Computed values

Crystal  Space group  System  Functional  Result
NaSrPbNbO6  #216  -  DD-PBE0  calculated energy band gap 3.7 eV
Fe2CoNiB4  Amm2  +0.5% biaxial strain in the (010) plane  GGA-PBEsol  lattice parameter a 6.043 Å; cell parameter along the b axis 2.813 Å; cell length c 7.263 Å; D_calc 7.331 g cm⁻³; mean distance to the closest neighbouring atom 1.963 Å; shortest bond length from B to its first coordination sphere 1.831 Å
Sc3Rh2Pt  P4/mmm  -  HISS  lowest zone-centre optic mode frequency (negative when imaginary) 88.46 cm^-1
TaWIrCo5  #38  -  PET-OMat-S (machine-learned potential)  lowest zone-centre optic mode frequency (negative when imaginary) 94.12 cm^-1